Calculated properties

* orthorhombic O3 Tl2 in Pnma, orthorhombic: DFT-HSE06 calculated least direct gap 0.75 eV [measured: O3 Tl2 (Ia-3): optical gap = 1.6 eV]
* monoclinic Br1 N3 S4 in P2_1/m, monoclinic: r2SCAN+D4 calculated least direct gap 1.59 eV
* monoclinic Hg1 Na2 S4 Sn1 in Pc, monoclinic: DFT-r2SCAN calculated least direct gap 2.09 eV
* rhombohedral F6 Li2 Mg1 Sr1 in R-3, rhombohedral: DFT-HSE06 calculated least direct gap 9.00 eV, density 3.10 g/cm³, energy above competing phases 39 meV/atom
* trigonal Ag1 F6 Na1 Pd1 in P312, trigonal: DFT-HSE06 calculated least direct gap 2.37 eV
* monoclinic Ba(OH)2·H2O in Pm, monoclinic: r2SCAN+rVV10 calculated least direct gap 5.30 eV
* rhombohedral Rb2 Se4 Sm1 Ti1 in R-3m, rhombohedral: DFT-HSE06 (remark: 4f levels left out) calculated least direct gap 2.36 eV
* AgBiS2 in I41/amd: DFT-HSE06 calculated least direct gap 0.86 eV